Calculated properties

r2SCAN+rVV10 run on adatom-bearing Fe(110), reaction Fe(CH3COO)* → Fe(CH3COO)(g) at the added Fe atom (originally bonded to 4 Fe), surface unit cell of 1.44 nm² (remark: not checked against measurements; a state may be metastable) finished: desorption energy of the etch product = 4.88 eV
RPBE//r2SCAN+rVV10 run on CuCl(110), reaction Cu(OiPr)* → Cu vacancy + Cu(OiPr)(g) at a top Cu atom (originally bonded to 3 Cl), surface unit cell of 1.60 nm² (remark: not checked against measurements; the whole slab distorted, so it may not be the real surface) finished: desorption energy of the etch product = 1.64 eV
r2SCAN+rVV10 run on FeCl2(10-14), reaction Fe(en)* + 2 Cl* → Fe vacancy + FeCl2(en)(g) (en = ethylenediamine) at a top Fe atom (originally bonded to 5 Cl), surface unit cell of 1.50 nm² (remark: not checked against measurements; includes a rearrangement of the surface; the vacancy's form may be peculiar to r2SCAN+rVV10) finished: desorption energy of the etch product = 2.12 eV
RPBE//r2SCAN+rVV10 run on InF3(01-12), reaction In(OH)* + 2 F* → In vacancy + InF2(OH)(g) at a top In atom (originally bonded to 6 F), 1.17 nm² cell (remark: not checked against measurements) finished: desorption energy of the etch product = 3.28 eV